{"compound": "Ga2 Hf2 Ir1 Mn2 Rh1", "space_group": "No. 115", "method": "DFT-r2SCAN", "average volume per atom [Å3/atom]": 15.8}
{"compound": "Co2 Fe9 Mo3", "space_group": "No. 38", "system": "at p = 10 GPa", "method": "PET-OMat-S (machine-learned potential)", "average volume per atom [Å3/atom]": 11.5}